First-principles data

W2GaP (P4mm), on the lattice of W2SiP by PBEsol → electronic DOS in a window of about ±0.2 eV centered on the Fermi energy 0.288 states/eV per atom, mean Fermi velocity ⟨v<sub>F</sub>⟩ 4.008 10⁵ m/s
hexagonal TaZrVN<sub>3</sub> (tantalum zirconium vanadium nitride) (P-6) by HSE06 → electronic DOS in a window of about ±0.2 eV centered on the Fermi energy 0.235 states/eV per atom
cubic Ti-Mo-Ir compound Ti<sub>2</sub>MoIr (Fm-3m) by PBEsol → electronic DOS in a window of about ±0.2 eV centered on the Fermi energy 0.803 states/eV per atom, mean Fermi velocity ⟨v<sub>F</sub>⟩ 4.032 10⁵ m/s, G<sub>H</sub> 97.96 GPa, Young's modulus (Voigt–Reuss–Hill average) 256.9 GPa, elastic tensor component C<sub>11</sub> 385.8 GPa, elastic tensor component C<sub>12</sub> 147.8 GPa
orthorhombic WMoO<sub>4</sub> (tungsten molybdenum oxide) (Cmmm), -2.25% uniaxial deformation along [001] by LDA → electronic DOS in a window of about ±0.2 eV centered on the Fermi energy 0.259 states/eV per atom
rhombohedral Ta<sub>2</sub>Ti<sub>3</sub>Ge (tantalum titanium germanide) (R-3m) by r2SCAN → electronic DOS in a window of about ±0.2 eV centered on the Fermi energy 1.225 states/eV per atom, orientationally averaged unscreened plasma frequency 2.898 eV, in-plane Drude plasma frequency 2.919 eV, bare c-axis plasma frequency ω<sub>p</sub>,c 2.854 eV, orientation-averaged ρλ product 14.54 10⁻¹⁶ Ω m², in-plane ρλ product 14.66 10⁻¹⁶ Ω m²
trigonal TiPt<sub>2</sub>Se<sub>6</sub> (titanium platinum selenide) (P-3m1), pressurized to 8 GPa by MS-B86bl → electronic DOS in a window of about ±0.2 eV centered on the Fermi energy 0.247 states/eV per atom
tetragonal Ba-Sc-In compound BaScIn<sub>2</sub> (P4/mmm), in the BaYIn<sub>2</sub> lattice by AM05 → electronic DOS in a window of about ±0.2 eV centered on the Fermi energy 0.838 states/eV per atom, mean Fermi velocity ⟨v<sub>F</sub>⟩ 3.710 10⁵ m/s
A15 Nb<sub>3</sub>Rh, under biaxial strain of +1.5% in the (001) plane by WC → electronic DOS in a window of about ±0.2 eV centered on the Fermi energy 0.796 states/eV per atom